crystal, space group, system, theory, remark, result
Mg3ZnS4, Pm-3m, "neutral Zn vacancy, 32-atom cell", DFT (PBEsol), doubtful, net μ_spin per cell 0.414 Bohr magnetons; largest atomic spin magnetic moment 0.021 Bohr magnetons
Ti2CN, Cmmm, -, DFT (r2SCAN), -, unit-cell parameter a 4.285 Å; cell length b 12.86 Å; lattice parameter c 4.281 Å; mass density 5.144 g/cm^3; average nearest-neighbor distance 2.125 Å; shortest interatomic distance 2.114 Å